compound & space group & case & method & remark & result \\
\hline
Pt$_4$Ni$_3$Ga intermetallic & I4/mmm, #139 & (100) surface, 7.7 Å thick film & HSE12s & doubtful: the cells may be in different spin or electronic states, so their differences needn't come from the stated change & DOS within ~0.2 eV of E$_F$ 0.336 states/eV per atom; spin polarization ratio near the Fermi energy -24.01 %; largest local spin magnetic moment μ$_{spin}$ 1.664 μB \\
V$_5$RhPt$_4$ intermetallic & P4/mmm, #123 & - & DFT-PBEsol & - & volume 13.7 Å³ per atom \\
Rb$_2$PoBr$_6$ & Fm$\bar{3}$m, #225 & - & DD-RSH-CAM & - & computed widest band gap in the vicinity of the Fermi level 4.359 eV; computed highest occupied to lowest unoccupied eigenvalue gap 4.359 eV \\
barium ruthenium germanide BaRu$_2$Ge$_2$ & Fddd, #70 & (100) surface, 9.5 Å thick film & AM05 & - & work function Φ 3.24 eV \\
CaIrGaAl intermetallic & R3m, #160 & - & DFT-PBEsol & - & volume 20.4 Å³ per atom \\
NbMo3Se7Te & P1 & Al substituting for Mo (next to 5 Se and 1 Te), 1 in 6 & rVV10 & - & DOS within ~0.4 eV of E$_F$ 0.573 states/eV per atom \\
tantalum molybdenum nitride TaMoN & P4/nmm, #129 & - & PBEsol+DMFT & - & largest lasting magnetic moment of any d shell in the paramagnetic regime 0.000 μB; largest instantaneous d-shell moment m$_{inst}$ 1.709 μB; mass enhancement factor 1.051 \\
strontium molybdenum oxide SrMoO$_4$ & Cmcm, #63 & (100) surface, 3.8 Å thick film & TASK & - & electron affinity 2.08 eV \\